AlVO4 [I-4] was studied in r2SCAN shifted to the HSE06 gap, where its photon energy at which the direct absorption coefficient reaches 1 μm⁻¹ equals 5.18 eV, its computed E_onset − Eg equals 0.16 eV, its photon energy at which the direct absorption coefficient reaches 10 μm⁻¹ equals 5.22 eV, its absorption coefficient at 589 nm from direct transitions equals 0.00 per μm and its theoretical maximum power conversion efficiency of a 0.5 μm thick solar cell from direct absorption equals 0.0 %.
Within r2SCAN+rVV10 shifted to the HSE06 gap, PdC10N2H8I2Cl2 [P-1] is found to have a photon energy at which the direct absorption coefficient reaches 1 μm⁻¹ of 4.03 eV, a computed E_onset − Eg of 0.39 eV, a photon energy at which the direct absorption coefficient reaches 10 μm⁻¹ of 4.84 eV, an absorption coefficient at 589 nm from direct transitions of 0.00 per μm and a theoretical maximum power conversion efficiency of a 0.5 μm thick solar cell from direct absorption of 0.2 %.
Within r2SCAN+rVV10 shifted to the HSE06 gap, C11H20Cl2GeN2 [Cc, No. 9] is found to have a photon energy at which the direct absorption coefficient reaches 1 μm⁻¹ of 4.55 eV, a computed E_onset − Eg of 0.01 eV, a photon energy at which the direct absorption coefficient reaches 10 μm⁻¹ of 4.65 eV, an absorption coefficient at 589 nm from direct transitions of 0.00 per μm and a theoretical maximum power conversion efficiency of a 0.5 μm thick solar cell from direct absorption of 0.0 %.
Within r2SCAN+U shifted to the HSE06 gap, CrPaGe2O8 [I-4m2] is found to have a photon energy at which the direct absorption coefficient reaches 1 μm⁻¹ of 3.14 eV, a computed E_onset − Eg of 0.05 eV, a photon energy at which the direct absorption coefficient reaches 10 μm⁻¹ of 3.22 eV, an absorption coefficient at 589 nm from direct transitions of 0.00 per μm and a theoretical maximum power conversion efficiency of a 0.5 μm thick solar cell from direct absorption of 3.0 %.
Within r2SCAN+U+rVV10 shifted to the HSE06 gap, CsYVBr6 [P312] is found to have a photon energy at which the direct absorption coefficient reaches 1 μm⁻¹ of 4.18 eV, a computed E_onset − Eg of 0.17 eV, a photon energy at which the direct absorption coefficient reaches 10 μm⁻¹ of 5.91 eV, an absorption coefficient at 589 nm from direct transitions of 0.00 per μm and a theoretical maximum power conversion efficiency of a 0.5 μm thick solar cell from direct absorption of 0.0 %.
Within r2SCAN+U shifted to the HSE06 gap, LaCoF5 [C2/c, No. 15] is found to have a photon energy at which the direct absorption coefficient reaches 1 μm⁻¹ of 6.23 eV, a computed E_onset − Eg of 1.09 eV, a photon energy at which the direct absorption coefficient reaches 10 μm⁻¹ of 7.48 eV, an absorption coefficient at 589 nm from direct transitions of 0.00 per μm and a theoretical maximum power conversion efficiency of a 0.5 μm thick solar cell from direct absorption of 0.0 %.
TlBiF4 [P21/m, No. 11] was studied in r2SCAN shifted to the HSE06 gap, where its photon energy at which the direct absorption coefficient reaches 1 μm⁻¹ equals 4.98 eV, its computed E_onset − Eg equals 0.23 eV, its photon energy at which the direct absorption coefficient reaches 10 μm⁻¹ equals 4.99 eV, its absorption coefficient at 589 nm from direct transitions equals 0.00 per μm and its theoretical maximum power conversion efficiency of a 0.5 μm thick solar cell from direct absorption equals 0.0 %.
Within r2SCAN shifted to the HSE06 gap, AcZrRuO6 [P312, No. 149] is found to have a photon energy at which the direct absorption coefficient reaches 1 μm⁻¹ of 3.01 eV, a computed E_onset − Eg of 0.11 eV, a photon energy at which the direct absorption coefficient reaches 10 μm⁻¹ of 3.17 eV, an absorption coefficient at 589 nm from direct transitions of 0.00 per μm and a theoretical maximum power conversion efficiency of a 0.5 μm thick solar cell from direct absorption of 3.9 %.
Within r2SCAN+rVV10 shifted to the HSE06 gap, CH5ClNO3PZn [P21/c] is found to have a photon energy at which the direct absorption coefficient reaches 1 μm⁻¹ of 6.92 eV, a computed E_onset − Eg of 0.27 eV, a photon energy at which the direct absorption coefficient reaches 10 μm⁻¹ of 7.28 eV, an absorption coefficient at 589 nm from direct transitions of 0.00 per μm and a theoretical maximum power conversion efficiency of a 0.5 μm thick solar cell from direct absorption of 0.0 %.
NaGaSn2Br6 [R3, No. 146] was studied in r2SCAN+rVV10 shifted to the HSE06 gap, where its photon energy at which the direct absorption coefficient reaches 1 μm⁻¹ equals 3.08 eV, its computed E_onset − Eg equals 0.04 eV, its photon energy at which the direct absorption coefficient reaches 10 μm⁻¹ equals 3.46 eV, its absorption coefficient at 589 nm from direct transitions equals 0.00 per μm and its theoretical maximum power conversion efficiency of a 0.5 μm thick solar cell from direct absorption equals 3.6 %.
Within r2SCAN+rVV10 shifted to the HSE06 gap, K3SbBr6 [P21/c] is found to have a photon energy at which the direct absorption coefficient reaches 1 μm⁻¹ of 3.87 eV, a computed E_onset − Eg of 0.07 eV, a photon energy at which the direct absorption coefficient reaches 10 μm⁻¹ of 3.95 eV, an absorption coefficient at 589 nm from direct transitions of 0.00 per μm and a theoretical maximum power conversion efficiency of a 0.5 μm thick solar cell from direct absorption of 0.1 %.
Within r2SCAN shifted to the HSE06 gap, Li3Co2H9 [P63/mmc, No. 194] is found to have a photon energy at which the direct absorption coefficient reaches 1 μm⁻¹ of 3.55 eV, a computed E_onset − Eg of 0.16 eV, a photon energy at which the direct absorption coefficient reaches 10 μm⁻¹ of 3.67 eV, an absorption coefficient at 589 nm from direct transitions of 0.00 per μm and a theoretical maximum power conversion efficiency of a 0.5 μm thick solar cell from direct absorption of 1.1 %.
Within r2SCAN shifted to the HSE06 gap, CaSc2O4 [Pnma, No. 62] is found to have a photon energy at which the direct absorption coefficient reaches 1 μm⁻¹ of 5.78 eV, a computed E_onset − Eg of 0.56 eV, a photon energy at which the direct absorption coefficient reaches 10 μm⁻¹ of 6.39 eV, an absorption coefficient at 589 nm from direct transitions of 0.00 per μm and a theoretical maximum power conversion efficiency of a 0.5 μm thick solar cell from direct absorption of 0.0 %.
RaGa2Sb2O7 [R32, No. 155] was studied in r2SCAN shifted to the HSE06 gap, where its photon energy at which the direct absorption coefficient reaches 1 μm⁻¹ equals 4.70 eV, its computed E_onset − Eg equals 0.26 eV, its photon energy at which the direct absorption coefficient reaches 10 μm⁻¹ equals 4.71 eV, its absorption coefficient at 589 nm from direct transitions equals 0.00 per μm and its theoretical maximum power conversion efficiency of a 0.5 μm thick solar cell from direct absorption equals 0.0 %.
Within r2SCAN shifted to the HSE06 gap, Li2CuInF8 [Cmmm, No. 65] is found to have a photon energy at which the direct absorption coefficient reaches 1 μm⁻¹ of 3.96 eV, a computed E_onset − Eg of 0.37 eV, a photon energy at which the direct absorption coefficient reaches 10 μm⁻¹ of 4.14 eV, an absorption coefficient at 589 nm from direct transitions of 0.00 per μm and a theoretical maximum power conversion efficiency of a 0.5 μm thick solar cell from direct absorption of 0.2 %.
Cu4O(PO4)2 [P-1, No. 2] was studied in r2SCAN shifted to the HSE06 gap, where its photon energy at which the direct absorption coefficient reaches 1 μm⁻¹ equals 3.84 eV, its computed E_onset − Eg equals 0.00 eV, its photon energy at which the direct absorption coefficient reaches 10 μm⁻¹ equals 3.98 eV, its absorption coefficient at 589 nm from direct transitions equals 0.00 per μm and its theoretical maximum power conversion efficiency of a 0.5 μm thick solar cell from direct absorption equals 0.2 %.
C10H8N2O6V2Zn [P-1, No. 2] was studied in r2SCAN+rVV10 shifted to the HSE06 gap, where its photon energy at which the direct absorption coefficient reaches 1 μm⁻¹ equals 3.69 eV, its computed E_onset − Eg equals 0.22 eV, its photon energy at which the direct absorption coefficient reaches 10 μm⁻¹ equals 3.99 eV, its absorption coefficient at 589 nm from direct transitions equals 0.00 per μm and its theoretical maximum power conversion efficiency of a 0.5 μm thick solar cell from direct absorption equals 0.8 %.
Ca2MgH6 [P-3m1, No. 164] was studied in r2SCAN shifted to the HSE06 gap, where its photon energy at which the direct absorption coefficient reaches 1 μm⁻¹ equals 4.03 eV, its computed E_onset − Eg equals 1.10 eV, its photon energy at which the direct absorption coefficient reaches 10 μm⁻¹ equals 4.28 eV, its absorption coefficient at 589 nm from direct transitions equals 0.00 per μm and its theoretical maximum power conversion efficiency of a 0.5 μm thick solar cell from direct absorption equals 0.0 %.
C5H16NO5P [P-1, No. 2] was studied in r2SCAN+rVV10 shifted to the HSE06 gap, where its photon energy at which the direct absorption coefficient reaches 1 μm⁻¹ equals 7.77 eV, its computed E_onset − Eg equals 0.63 eV, its photon energy at which the direct absorption coefficient reaches 10 μm⁻¹ equals 9.09 eV, its absorption coefficient at 589 nm from direct transitions equals 0.00 per μm and its theoretical maximum power conversion efficiency of a 0.5 μm thick solar cell from direct absorption equals 0.0 %.
NaAgPuCl5 [C2/c, No. 15] was studied in r2SCAN+rVV10 shifted to the HSE06 gap, where its photon energy at which the direct absorption coefficient reaches 1 μm⁻¹ equals 3.57 eV, its computed E_onset − Eg equals 0.19 eV, its photon energy at which the direct absorption coefficient reaches 10 μm⁻¹ equals 5.90 eV, its absorption coefficient at 589 nm from direct transitions equals 0.00 per μm and its theoretical maximum power conversion efficiency of a 0.5 μm thick solar cell from direct absorption equals 0.9 %.
Within r2SCAN+U shifted to the HSE06 gap, NiV2(NH3)2O6 [Pnma, No. 62] is found to have a photon energy at which the direct absorption coefficient reaches 1 μm⁻¹ of 3.11 eV, a computed E_onset − Eg of 0.06 eV, a photon energy at which the direct absorption coefficient reaches 10 μm⁻¹ of 4.17 eV, an absorption coefficient at 589 nm from direct transitions of 0.00 per μm and a theoretical maximum power conversion efficiency of a 0.5 μm thick solar cell from direct absorption of 2.8 %.
Within r2SCAN shifted to the HSE06 gap, Na2ZrSiO5 [P21/c, No. 14] is found to have a photon energy at which the direct absorption coefficient reaches 1 μm⁻¹ of 5.90 eV, a computed E_onset − Eg of 0.16 eV, a photon energy at which the direct absorption coefficient reaches 10 μm⁻¹ of 5.97 eV, an absorption coefficient at 589 nm from direct transitions of 0.00 per μm and a theoretical maximum power conversion efficiency of a 0.5 μm thick solar cell from direct absorption of 0.0 %.
SbB2O4F [P32, No. 145] was studied in r2SCAN shifted to the HSE06 gap, where its photon energy at which the direct absorption coefficient reaches 1 μm⁻¹ equals 5.72 eV, its computed E_onset − Eg equals 0.05 eV, its photon energy at which the direct absorption coefficient reaches 10 μm⁻¹ equals 5.88 eV, its absorption coefficient at 589 nm from direct transitions equals 0.00 per μm and its theoretical maximum power conversion efficiency of a 0.5 μm thick solar cell from direct absorption equals 0.0 %.
Within r2SCAN shifted to the HSE06 gap, SrAgAsO4 [Cmcm, No. 63] is found to have a photon energy at which the direct absorption coefficient reaches 1 μm⁻¹ of 4.27 eV, a computed E_onset − Eg of 1.15 eV, a photon energy at which the direct absorption coefficient reaches 10 μm⁻¹ of 5.33 eV, an absorption coefficient at 589 nm from direct transitions of 0.00 per μm and a theoretical maximum power conversion efficiency of a 0.5 μm thick solar cell from direct absorption of 0.0 %.
Within r2SCAN+rVV10 shifted to the HSE06 gap, Cs4Sr3Br10 [I4/mmm, No. 139] is found to have a photon energy at which the direct absorption coefficient reaches 1 μm⁻¹ of 5.62 eV, a computed E_onset − Eg of 0.18 eV, a photon energy at which the direct absorption coefficient reaches 10 μm⁻¹ of 6.51 eV, an absorption coefficient at 589 nm from direct transitions of 0.00 per μm and a theoretical maximum power conversion efficiency of a 0.5 μm thick solar cell from direct absorption of 0.0 %.
C7H10F6O4 [C2/c, No. 15] was studied in r2SCAN+rVV10 shifted to the HSE06 gap, where its photon energy at which the direct absorption coefficient reaches 1 μm⁻¹ equals 8.38 eV, its computed E_onset − Eg equals 0.26 eV, its photon energy at which the direct absorption coefficient reaches 10 μm⁻¹ equals 9.49 eV, its absorption coefficient at 589 nm from direct transitions equals 0.00 per μm and its theoretical maximum power conversion efficiency of a 0.5 μm thick solar cell from direct absorption equals 0.0 %.
Within r2SCAN+rVV10 shifted to the HSE06 gap, C14H20O8 [C2, No. 5] is found to have a photon energy at which the direct absorption coefficient reaches 1 μm⁻¹ of 6.83 eV, a computed E_onset − Eg of 0.46 eV, a photon energy at which the direct absorption coefficient reaches 10 μm⁻¹ of 7.89 eV, an absorption coefficient at 589 nm from direct transitions of 0.00 per μm and a theoretical maximum power conversion efficiency of a 0.5 μm thick solar cell from direct absorption of 0.0 %.
Within r2SCAN+rVV10 shifted to the HSE06 gap, Ra2OAtF [C2/m, No. 12] is found to have a photon energy at which the direct absorption coefficient reaches 1 μm⁻¹ of 3.82 eV, a computed E_onset − Eg of 0.37 eV, a photon energy at which the direct absorption coefficient reaches 10 μm⁻¹ of 4.91 eV, an absorption coefficient at 589 nm from direct transitions of 0.00 per μm and a theoretical maximum power conversion efficiency of a 0.5 μm thick solar cell from direct absorption of 0.3 %.
CaCo3(P2O7)2 [P21/c] was studied in r2SCAN+U shifted to the HSE06 gap, where its photon energy at which the direct absorption coefficient reaches 1 μm⁻¹ equals 5.06 eV, its computed E_onset − Eg equals 0.34 eV, its photon energy at which the direct absorption coefficient reaches 10 μm⁻¹ equals 7.13 eV, its absorption coefficient at 589 nm from direct transitions equals 0.00 per μm and its theoretical maximum power conversion efficiency of a 0.5 μm thick solar cell from direct absorption equals 0.0 %.
Ba(H2Se)(SeH)2 [Pmc21, No. 26] was studied in r2SCAN+rVV10 shifted to the HSE06 gap, where its photon energy at which the direct absorption coefficient reaches 1 μm⁻¹ equals 4.12 eV, its computed E_onset − Eg equals 0.12 eV, its photon energy at which the direct absorption coefficient reaches 10 μm⁻¹ equals 4.37 eV, its absorption coefficient at 589 nm from direct transitions equals 0.00 per μm and its theoretical maximum power conversion efficiency of a 0.5 μm thick solar cell from direct absorption equals 0.0 %.
Na2AgMnF8 [Cmmm] was studied in r2SCAN+U shifted to the HSE06 gap, where its photon energy at which the direct absorption coefficient reaches 1 μm⁻¹ equals 3.04 eV, its computed E_onset − Eg equals 0.16 eV, its photon energy at which the direct absorption coefficient reaches 10 μm⁻¹ equals 3.05 eV, its absorption coefficient at 589 nm from direct transitions equals 0.00 per μm and its theoretical maximum power conversion efficiency of a 0.5 μm thick solar cell from direct absorption equals 2.2 %.
Within r2SCAN shifted to the HSE06 gap, Li2Mg5H12 [C2/m, No. 12] is found to have a photon energy at which the direct absorption coefficient reaches 1 μm⁻¹ of 3.74 eV, a computed E_onset − Eg of 0.88 eV, a photon energy at which the direct absorption coefficient reaches 10 μm⁻¹ of 4.91 eV, an absorption coefficient at 589 nm from direct transitions of 0.00 per μm and a theoretical maximum power conversion efficiency of a 0.5 μm thick solar cell from direct absorption of 0.5 %.